Calculated properties

crystal; case; method; remark; activation barrier from the separately adsorbed reactants [eV]
the reaction Ru(cymene)(tmm)* + O* → Ru(cyclo[C(C(CH3)2)CHCHC(CH3)CHCH])(tmm)* + OH* on Ru(0001); cymene: p-cymene, tmm: trimethylenemethane; RPBE//rev-vdW-DF2; only an estimate, as no saddle converged; 1.56